Within optB88-vdW//rev-vdW-DF2, the fragmentation of surface-bound Mo(C$_6$H$_6$)(NH$_3$) into surface-bound Mo(NH$_3$) and C$_6$H$_6$ on the (001) face of beta-Mo$_2$N terminated by molybdenum and nitrogen (remark: this method puts whole depositions too far uphill; close to its periodic image, so may depend on the cell's size) is found to have a ΔE$_{rxn}$ (species adsorbed separately) of -0.42 eV.
Within rev-vdW-DF2, cyclo[CCHCHCHCHCH](ads) + O(ads) → cyclo[CCCHCHCHCH](ads) + OH(ads) on Ir(111) (remark: not checked against measurements) is found to have a ΔE$_{rxn}$ (species adsorbed separately) of 0.52 eV.
Within HSE06-D3(BJ)//r2SCAN+rVV10, the reaction NH3(g) → NH2* + H* (dissociative adsorption) at the two atoms of one dimer (bare Ge and bare Ge) on clean (001) surface of silicon with 2×1 periodicity (2.36 nm² cell) (remark: not checked against measurements) is found to have an E$_{rxn}$ (product vs. separated reactants) of -1.00 eV.
Within r2SCAN+rVV10//rev-vdW-DF2, the chain-breaking step C6* → 2 CCC* on the Si-terminated TaSi$_2$(10-12) slab (chain-C6: a chain of bare carbon atoms) (remark: not checked against measurements; the surface itself rearranges) is found to have a ΔE$_{rxn}$ (species adsorbed separately) of -0.43 eV.
the reaction CH3NH2* → CH3* + NH2* on Al-terminated RuAl(100) was studied in RPBE//rev-vdW-DF2 (remark: not checked against measurements; the program warned about an electronic state), where its ΔE$_{rxn}$ (species adsorbed separately) equals -0.96 eV.
the elementary step CH$_3$CHO* + * → CH$_3$CO* + H* on CoSi$_2$(111) with Si termination was studied in optB88-vdW//rev-vdW-DF2 (remark: not checked against measurements), where its ΔE$_{rxn}$ (species adsorbed separately) equals -0.09 eV.
Within r2SCAN+rVV10//rev-vdW-DF2, the reaction Al(C2H5)I2* → Al(C2H5)I* + I* on Al-terminated θ-CuAl2(001) (remark: this method puts whole depositions too far uphill) is found to have a ΔE$_{rxn}$ (species adsorbed separately) of -0.10 eV.
the H-transfer step from adsorbed CCHCH$_2$CC to the Ru(0001) surface, CCHCH$_2$CC* → CCHCHCC* + H* was studied in rev-vdW-DF2 (remark: not checked against measurements), where its ΔE$_{rxn}$ (species adsorbed separately) equals -0.19 eV.
the reaction AlH3(N(CH3)3)* → AlH3* + N(CH3)3* on Al/Sc-terminated Al3Sc(111) was studied in rev-vdW-DF2 (remark: this method puts whole depositions too far uphill), where its ΔE$_{rxn}$ (species adsorbed separately) equals -0.04 eV.
the decomposition of adsorbed Ni(cyclo[CCHCHCHCH])(CH$_2$CHCH$_2$) to adsorbed Ni(CH$_2$CHCH$_2$) and adsorbed cyclo[CCHCHCHCH] on the silicon-terminated (111) surface of NiSi$_2$ was studied in RPBE//rev-vdW-DF2 (remark: this method puts whole depositions too far uphill), where its ΔE$_{rxn}$ (species adsorbed separately) equals -0.69 eV.
Within rev-vdW-DF2//r2SCAN+rVV10, the reaction HCOOH → CHO2* + H* on amorphous Al$_2$O$_3$ surface with an OH density of 7.2 nm⁻² (1.11 nm² cell) (remark: not checked against measurements; one patch of a glass that a learned potential made; the slab has a lower form) is found to have a reaction energy with the products still adsorbed, referenced to the separated reactants of -1.30 eV.
Within rev-vdW-DF2, the reaction W(Cp)* → W(cyclo[CCHCHCHCH])* + H* on W(110) (remark: this method puts whole depositions too far uphill) is found to have a ΔE$_{rxn}$ (species adsorbed separately) of -0.40 eV.
the reaction MoCp(CO)2(NO)* → MoCp(CO)2* + NO* on Mo(111) was studied in optB88-vdW//rev-vdW-DF2 (remark: this method puts whole depositions too far uphill), where its ΔE$_{rxn}$ (species adsorbed separately) equals -0.05 eV.
Within r2SCAN+rVV10//rev-vdW-DF2, the surface reaction Ti(NH)Br_ads → Ti(NH)_ads + Br_ads on TiN(100), N/Ti termination (remark: this method puts whole depositions too far uphill) is found to have a ΔE$_{rxn}$ (species adsorbed separately) of 1.51 eV.
Within r2SCAN+rVV10//rev-vdW-DF2, the reaction CF3C(O)CC(O)CF2O* → CF3C(O)CC(O)CFO* + F* on Cu(111) (remark: not checked against measurements) is found to have a ΔE$_{rxn}$ (species adsorbed separately) of -0.44 eV.
Within HSE06-D3(BJ)//r2SCAN+rVV10, the etch step (*Si)2GeF2 + F2(g) → (*Si)GeF3 + *SiF (F2 breaking the Ge-Si back bond; once the site has reacted with 1 F2; Ge in place of the reacting Si atom) on Si(100)-(2×1), with one F on each dimer atom (1.18 nm² cell) (remark: not checked against measurements) is found to have a product energy relative to the isolated reactants, at the most favourable site found of -6.56 eV.